First-principles data

- TaS2, sheet, two layers, turned 180°, S over a hollow: rSCAN electronic DOS in a window of about ±0.2 eV centered on the Fermi energy 0.721 states/eV per atom
- MgSiS3, two-dimensional (2D) nanosheet, two layers, turned 180°, S over S: DFT (r2SCAN) electronic DOS in a window of about ±0.2 eV centered on the Fermi energy 0.312 states/eV per atom
- VS2, two-dimensional (2D) nanosheet, two layers, parallel, S over S: PBE+D3(BJ) electronic DOS in a window of about ±0.2 eV centered on the Fermi energy 0.699 states/eV per atom, binding energy per unit area between the two layers 0.401 J/m2
- TiSSe, two-dimensional (2D) nanosheet: DFT (LDA) electronic DOS in a window of about ±0.2 eV centered on the Fermi energy 0.276 states/eV per atom
- VTe2, two-dimensional (2D) nanosheet: PW91 electronic DOS in a window of about ±0.2 eV centered on the Fermi energy 0.570 states/eV per atom, near-EF spin polarization 1.89 %, maximum local spin moment 1.152 μ_B
- B2CTe, two-dimensional (2D) nanosheet, two layers, parallel, B over Te: rev-vdW-DF2 electronic DOS in a window of about ±0.2 eV centered on the Fermi energy 0.265 states/eV per atom, binding energy per unit area between the two layers 0.536 J/m2
- NbS2, two-dimensional (2D) nanosheet, two layers, parallel, S over Nb: DFT-PBEsol electronic DOS in a window of about ±0.2 eV centered on the Fermi energy 0.839 states/eV per atom
- SnSeTe, two-dimensional (2D) nanosheet, two layers, parallel, Te over Sn: DFT (LDA) electronic DOS in a window of about ±0.2 eV centered on the Fermi energy 0.420 states/eV per atom
- NbSe2, two-dimensional (2D) nanosheet, two layers, turned 180°, Se over a hollow: DFT (LDA) electronic DOS in a window of about ±0.2 eV centered on the Fermi energy 0.843 states/eV per atom, binding energy per unit area between the two layers 0.354 J/m2
- FeBr2, two-dimensional (2D) nanosheet, two layers, turned 180°, Br over a deeper Br: r2SCAN+rVV10 electronic DOS in a window of about ±0.2 eV centered on the Fermi energy 0.840 states/eV per atom, near-EF spin polarization -100 %, maximum local spin moment 3.580 μ_B, binding energy per unit area between the two layers 0.210 J/m2
- CuAl2S4, sheet: r2SCAN+D3(BJ) electronic DOS in a window of about ±0.2 eV centered on the Fermi energy 0.317 states/eV per atom
- TiSe2, two-dimensional (2D) nanosheet, two layers, parallel, Se over a deeper Se: SCAN electronic DOS in a window of about ±0.2 eV centered on the Fermi energy 0.223 states/eV per atom
- Ti2Te2P, sheet: DFT (LDA) electronic DOS in a window of about ±0.2 eV centered on the Fermi energy 0.482 states/eV per atom
- HfSTe, two-dimensional (2D) nanosheet, two layers, parallel, Te over Hf: MS2 electronic DOS in a window of about ±0.2 eV centered on the Fermi energy 0.198 states/eV per atom
- ordered Zr0.5Ti0.5Br, two-dimensional (2D) nanosheet, two layers, turned 180°, Br over Ti: LDA (VWN) electronic DOS in a window of about ±0.2 eV centered on the Fermi energy 0.605 states/eV per atom
- NbOS, two-dimensional (2D) nanosheet, two layers, turned 180°, O over a hollow: PBE+D3(BJ) electronic DOS in a window of about ±0.2 eV centered on the Fermi energy 1.197 states/eV per atom, binding energy per unit area between the two layers 0.455 J/m2
- NbSSe, two-dimensional (2D) nanosheet, two layers, parallel, Se over a hollow: DFT (LDA) electronic DOS in a window of about ±0.2 eV centered on the Fermi energy 0.895 states/eV per atom
- CoO2, two-dimensional (2D) nanosheet, two layers, parallel, O over Co: r2SCAN+D3(BJ) electronic DOS in a window of about ±0.2 eV centered on the Fermi energy 0.657 states/eV per atom, near-EF spin polarization -99.44 %, maximum local spin moment 0.725 μ_B, binding energy per unit area between the two layers 0.313 J/m2
- TaSTe, two-dimensional (2D) nanosheet, two layers, parallel, S over S: PBE+D3(BJ) electronic DOS in a window of about ±0.2 eV centered on the Fermi energy 0.707 states/eV per atom, binding energy per unit area between the two layers 0.641 J/m2
- PtTe, two-dimensional (2D) nanosheet: DFT (LDA) electronic DOS in a window of about ±0.2 eV centered on the Fermi energy 0.627 states/eV per atom
- NbSeTe, two-dimensional (2D) nanosheet, two layers, turned 180°, Se over a hollow: SCAN electronic DOS in a window of about ±0.2 eV centered on the Fermi energy 0.914 states/eV per atom
- CrSe2, two-dimensional (2D) nanosheet, two layers, turned 180°, Se over Cr: DFT (LDA) electronic DOS in a window of about ±0.2 eV centered on the Fermi energy 0.814 states/eV per atom, near-EF spin polarization 83.84 %, maximum local spin moment 2.302 μ_B
- SnTe2, two-dimensional (2D) nanosheet, two layers, parallel, Te over a deeper Te: PBE+D3(BJ) (remark: doubtful) electronic DOS in a window of about ±0.2 eV centered on the Fermi energy 0.508 states/eV per atom
- InPN2, sheet: PBE+D3(BJ) electronic DOS in a window of about ±0.2 eV centered on the Fermi energy 0.221 states/eV per atom